Computed values

Task: estimate the r2SCAN result for Mg₅Rh₂Pt (space group Pbam).
Answer: lattice constant a 5.503 Å, lattice constant b 10.78 Å and lattice constant c 4.371 Å

Task: estimate the r2SCAN result for Sc₄Rh₂PdZn (space group R3̄m).
Answer: lattice constant a 4.602 Å and lattice constant c 22.67 Å

Task: estimate the r2SCAN result for Sn substituting for Sb in Ga4GeSb2Te (space group I-42m) (1 in 10).
Answer: lattice constant a 6.049 Å, lattice constant c 12.09 Å, mean distance from the doped site to its 4 nearest neighbours 2.605 Å and change in volume per atom -0.061 %

Q: What does r2SCAN give for Ba3Sc4O9 (space group R-3m)?
A: The lattice constant a is 5.789 Å and the lattice constant c is 23.82 Å.

Q: What does HSE06 give for RaCd2As2 (space group P-3m1)?
A: The lattice constant a is 4.577 Å, the lattice constant c is 7.925 Å, the density is 6.937 g/cm³, the mean distance to the nearest neighbour is 2.893 Å and the mean distance from Ra to its 6 nearest neighbours is 3.402 Å.

Q: What does r2SCAN give for LaYGeSe (space group R3m)?
A: The lattice constant a is 4.266 Å and the lattice constant c is 21.01 Å.

Q: What does r2SCAN give for Ti₈Al₄CN₃ (space group P3̄m1)?
A: The lattice constant a is 3.000 Å and the lattice constant c is 27.28 Å.

Q: What does r2SCAN give for Pd_Ni (next to 4 Fe, 2 Ni and 6 Pt) in Fe₃Co₂Pt₃Ni₄ (space group Pmm2) (site fraction 1/16)?
A: The lattice constant a is 3.672 Å, the lattice constant b is 3.724 Å, the lattice constant c is 10.85 Å, the mean distance from the doped site to its 12 nearest neighbours is 2.677 Å and the change in volume per atom is 0.793 %.

Q: What does HSE06 give for BeZnSn2As4 (space group I-4)?
A: The lattice constant a is 5.732 Å, the lattice constant c is 11.56 Å, the density is 5.345 g/cm³, the mean distance to the nearest neighbour is 2.390 Å and the shortest distance between two atoms is 2.283 Å.

Task: estimate the HSE06 result for Ga_N in CN (space group Pnnm) (site fraction 1/24).
Answer: lattice constant a 3.918 Å, lattice constant b 5.347 Å, lattice constant c 2.389 Å, mean distance from the doped site to its 3 nearest neighbours 1.831 Å and change in volume per atom 3.106 %

Q: What does PBEsol give for a thin film exposing the (100) face of ScPd₂Cu (t_film ≈ 10 Å, surface ∥ parent {110}_tet)?
A: The lattice constant a is 4.025 Å, the lattice constant b is 7.324 Å, the mean distance to the nearest neighbour is 2.676 Å and the height between the outermost atoms is 7.997 Å.

Task: estimate the r2SCAN result for Ga_Mn (site 4 of 4) in Mn (manganese) (space group I4̄3m) (site fraction 1/29) (remark: doubtful: the cells may be in different spin or electronic states, so their differences needn't come from the stated change).
Answer: lattice constant a 9.144 Å, mean distance from the doped site to its 13 nearest neighbours 2.724 Å and change in volume per atom -8.015 %

Q: What does HSE06 give for Mo_Ag in AgAlS₂ (silver aluminum sulfide) (space group P3m1) (site fraction 1/9)?
A: The lattice constant a is 3.515 Å, the lattice constant c is 6.889 Å, the mean distance from the doped site to its 4 nearest neighbours is 2.630 Å and the change in volume per atom is 0.225 %.

Q: What does r2SCAN give for In_Si in NbNiSi (space group P4/nmm) (site fraction 1/8)?
A: The lattice constant a is 3.590 Å, the lattice constant c is 6.470 Å, the mean distance from the doped site to its 4 nearest neighbours is 2.485 Å and the change in volume per atom is 3.099 %.

Q: What does r2SCAN give for SrIr₂O₆ (space group P3̄1m)?
A: The lattice constant a is 5.305 Å and the lattice constant c is 5.200 Å.

Task: estimate the r2SCAN result for Pb_Al (next to 3 As and 1 P) in ordered Ga₀.₆₂₅Al₀.₃₇₅P₀.₇₅As₀.₂₅ (space group Cm) (site fraction 1/6).
Answer: lattice constant a 13.00 Å, lattice constant b 3.925 Å, lattice constant c 13.67 Å, mean distance from the doped site to its 4 nearest neighbours 2.719 Å and change in volume per atom 2.552 %